DFT results

We ran DFT-PBEsol on O diffusing along the Σ11 (113)[1-10] STGB of fcc Cu (remark: the same calculation in r2SCAN missed its lab check) and found that its activation energy including any defect formation (along [1-10]) is 0.76 eV, its activation energy including any defect formation (along [33-2]) is 0.95 eV, its activation energy in the easiest direction minus the bulk's is 0.19 eV and its activation energy in the easiest direction minus the bulk's, plus the segregation energy is -0.54 eV. We ran RPBE on Rh self-diffusion along the coincidence interface of Rh(111) with TiN(001) (matched at 16:11 surface cells, rotated by 4.3°, TiN strained by 2.4% and -0.8%) (remark: the same calculation in r2SCAN missed its lab check; an idealized interface) and found that its activation energy including any defect formation (along [-101]) is 1.90 eV, its activation energy including any defect formation (along [1-21]) is 1.90 eV and its activation energy in the easiest direction minus the bulk's is -1.54 eV. When Au self-diffusion along the Σ11 (113)[1-10] symmetric tilt grain boundary in fcc Au is calculated with RPBE (remark: the same calculation in r2SCAN missed its lab check), the activation energy including any defect formation (along [1-10]) is 0.46 eV and the activation energy including any defect formation (along [33-2]) is 0.71 eV. We ran DFT-r2SCAN on Si grain boundary diffusion along the Σ9 (221)[1-10] symmetric tilt boundary in fcc Al (remark: this method missed its lab check) and found that its activation energy including any defect formation (along [1-10]) is 0.78 eV, its activation energy including any defect formation (along [11-4]) is 1.06 eV, its activation energy in the easiest direction minus the bulk's is -0.56 eV and its activation energy in the easiest direction minus the bulk's, plus the segregation energy is -0.82 eV. We ran DFT-PBEsol on O diffusion along the Σ13 (510)[001] symmetric tilt grain boundary in bcc Mo (remark: the same calculation in r2SCAN missed its lab check) and found that its activation energy including any defect formation (along [001]) is 0.60 eV and its activation energy including any defect formation (along [1-50]) is 2.41 eV. We ran r²SCAN+rVV10 on Ru self-diffusion in bulk Ru (remark: the same calculation in r2SCAN missed its lab check) and found that its activation energy including any defect formation is 5.51 eV. When W self-diffusion along the Σ17 (530)[001] symmetric tilt grain boundary in bcc W is calculated with DFT-r2SCAN (remark: this method missed its lab check), the activation energy including any defect formation (along [001]) is 2.88 eV, the activation energy including any defect formation (along [3-50]) is 2.94 eV and the activation energy in the easiest direction minus the bulk's is -2.61 eV. We ran RPBE+D4 on Ir self-diffusion in bulk Ir (remark: the same calculation in r2SCAN missed its lab check) and found that its activation energy including any defect formation is 5.40 eV. We ran RPBE on H diffusion along the Σ7(321)[-111] STGB in fcc Rh (remark: the same calculation in r2SCAN missed its lab check) and found that its activation energy including any defect formation (along [-111]) is 0.13 eV, its activation energy including any defect formation (along [1-45]) is 0.23 eV, its activation energy in the easiest direction minus the bulk's is -0.25 eV and its activation energy in the easiest direction minus the bulk's, plus the segregation energy is -0.46 eV. When Mo self-diffusion along the coincidence interface of Mo(110) with Ta-terminated WC-type TaN(0001) (matched at 15:14 surface cells, rotated by 0.4°, TaN strained by 1.4% and -0.7%) is calculated with DFT-PBEsol (remark: the same calculation in r2SCAN missed its lab check; an idealized interface), the activation energy including any defect formation (along [-111]) is 4.14 eV and the activation energy including any defect formation (along [1-12]) is 3.86 eV. When bulk diffusion of Ni in fcc Ag is calculated with DFT-PBEsol (remark: the same calculation in r2SCAN missed its lab check), the activation energy including any defect formation is 2.00 eV.